At the r2SCAN+rVV10 level, atomic F adsorbed on a free monolayer of MoSe2 (coverage 0.66 per nm²) shows a d_min(F_ads-Se_surf) of 1.98 Å.